Simulation summary

Compound & Case & Functional & Remark & k$_{ion}$ (Maxwellian electrons, k$_{BT}$ = 2 eV) [m³/s] & k$_{ion}$ (Maxwellian electrons, k$_{BT}$ = 3 eV) [m³/s] & k$_{ion}$ (Maxwellian electrons, k$_{BT}$ = 5 eV) [m³/s] & k$_{ion}$ (Maxwellian electrons, k$_{BT}$ = 10 eV) [m³/s] \\
\hline
gaseous InMe2(nBu) & name: butyldimethylindium & binary-encounter-Bethe (BEB) theory on G0W0 levels//ωB97X-D3(BJ) & not checked against measurements & 6.8e-16 & 5.2e-15 & 3.3e-14 & 1.7e-13 \\